Calculated properties

Calculations on Bi₃BrSr₅ (P6₃/mcm, hexagonal) with r2SCAN+rVV10 yield a nearest neighbours (Sr–Br) of 3.17 Å and a nearest neighbours (Sr–Bi) of 3.36 Å.